Computed values

crystal  case  theory  remark  result
amorphous InGaZnO4 (cooled at 3 K/ps)  O atom (of a hydroxyl; neighbours Ga at 1.87 Å (which has 4 O), Zn at 2.00 Å (4 O); H at 0.989 Å; 0.99 Å from the defect) at interstitial H (charge +1; as a hydroxyl; nearest metals Ga at 2.3 Å, Zn at 2.4 Å, Zn at 2.5 Å, Ga at 2.6 Å and Zn at 3.2 Å), 1 eV broadening, energy scale calibrated to ZnO's measured peak  LAK with a full core hole on r²SCAN geometries  such values missed their lab check; a learned potential made the glass  X-ray absorption onset E_onset at the O K edge (0.25 Mb criterion) 533.93 eV; intensity-weighted mean energy of the O K-edge absorption (528–548 eV) 539.51 eV; energy of the 1st of 3 peaks in the oxygen K-edge X-ray absorption spectrum 536.1 eV; O K-edge absorption peak energy (2nd of 3 peaks) 538.8 eV; energy of the 3rd of 3 peaks in the O K-edge XAS spectrum 546.7 eV
pair of neutral O and Ta atoms in vacuum  lowest-lying state found, measured from the free-atom dissociation limit  scalar-relativistic MP2  not checked against measurements; lacks spin-orbit coupling, which matters here  interatomic potential energy U(r) at r = 1.4 Å -4.991 eV; interatomic potential energy U(r) at r = 1.5 Å -7.516 eV